- B3 ZnO, biaxially strained by +1% in the (111) plane: PBE+D4+U elastic strain energy 1.528 meV/atom, average of the two in-plane principal stresses (tension taken as positive) 2.747 GPa
- GaBAs2 (R3m, No. 160), biaxially strained by -2.25% in the (0001) plane: PBE+D4 elastic strain energy 12.40 meV/atom, average of the two in-plane principal stresses (tension taken as positive) -4.918 GPa